Simulation summary

* O vacancy holding two H in amorphous InGaZnO4 (cooled at 3 K/ps): r2SCAN meta-GGA (remark: a learned potential made the glass; not checked against measurements; in r2SCAN it would probably ionise first at some sites) standard deviation of the easiest single hop's barrier height over sites, for H hopping from metal to metal in charge state 0 0.29 eV, standard deviation over sites of the lowest single-jump migration barrier (two metal–H to one metal–H plus OH, charge 0) 0.39 eV, σ over sites of the lowest single-step Ea (2 M–H → H2, q = 0) 0.14 eV